Computed values

When a (0001)-oriented surface of Sc8HfN6 (R-3, rhombohedral) is calculated with r²SCAN, the surface energy σ is 1.59 J/m2.

We ran r²SCAN on the (100) surface of BeHgGe2As4 (I-4) (remark: may be polar) and found that its surface energy σ is 0.86 J/m2.

When the (111) surface of Heusler Ni2HfAl (Fm-3m) (no spin) is calculated with r²SCAN, the surface energy σ is 2.28 J/m2.

When the (100) surface of Hg2SnSiAs4 (I-4) is calculated with r²SCAN, the surface energy σ is 0.58 J/m2.

When a (010)-oriented surface of AgCd2AlS4 (Cm, monoclinic) is calculated with r²SCAN, the surface energy σ is 0.36 J/m2.

When a (0001)-oriented surface of AuGaSn (P-6m2, hexagonal) is calculated with r²SCAN (remark: perhaps lowered by a distortion), the surface energy σ is 0.43 J/m2.

When the (010) surface of monoclinic Cu2GeS3 (Cc) is calculated with r²SCAN+rVV10, the surface energy σ is 0.64 J/m2.

When a (010)-oriented surface of CaGaP (Cmcm, orthorhombic) is calculated with r²SCAN, the surface energy σ is 0.57 J/m2.

We ran r²SCAN on a (100)-oriented surface of Nb6Ni16Si7 G phase (spin-paired calculation) and found that its surface energy σ is 2.81 J/m2.

We ran GGA-PBEsol on a (210)-oriented surface of V3Fe (Pm-3n, cubic) (spin-paired calculation) and found that its surface energy σ is 3.29 J/m2.

We ran r²SCAN on a (001)-oriented surface of YMg2Pd5 (I4/mmm, tetragonal) and found that its surface energy σ is 1.54 J/m2.

When a (210)-oriented surface of LuCu4In (F-43m, cubic) is calculated with r²SCAN, the surface energy σ is 1.72 J/m2.

We ran r²SCAN on a (110)-oriented surface of Fe4CoSi (P4/mmm, tetragonal) and found that its surface energy σ is 2.20 J/m2.

When a (33-1)-oriented surface of Mg2ZnS3 (Cc, monoclinic) is calculated with r²SCAN+rVV10, the surface energy σ is 0.74 J/m2.

When a (211)-oriented surface of zincblende cadmium selenide is calculated with r²SCAN+rVV10, the surface energy σ is 0.61 J/m2.

We ran r²SCAN on a (310)-oriented surface of Hf2CuSi2 (P4/mbm, tetragonal) and found that its surface energy σ is 1.78 J/m2.

When a (017)-oriented surface of VW2B4 (Immm, orthorhombic) is calculated with r²SCAN, the surface energy σ is 2.76 J/m2.

When a (102)-oriented surface of CuMg2InS4 (I-42m, tetragonal) is calculated with r²SCAN+rVV10, the surface energy σ is 0.75 J/m2.

We ran r²SCAN+U on a (110)-oriented surface of beta-chromium arsenate and found that its surface energy σ is 1.07 J/m2.

We ran r²SCAN+rVV10 on a (110)-oriented surface of V5Cr (Cmmm, orthorhombic) and found that its surface energy σ is 3.01 J/m2.

When a (121)-oriented surface of Hg2GeSiAs4 (I-4, tetragonal) is calculated with r²SCAN+rVV10, the surface energy σ is 0.69 J/m2.

We ran r²SCAN on a (11-20)-oriented surface of HfZr (P-6m2, hexagonal) and found that its surface energy σ is 1.87 J/m2.

When a (101)-oriented surface of YNi4Cu8 (I4/mmm, tetragonal) (spin-paired calculation) is calculated with r²SCAN, the surface energy σ is 1.80 J/m2.

When a (110)-oriented surface of orthorhombic magnesium germanium nitride is calculated with GGA-PBEsol, the surface energy σ is 1.82 J/m2.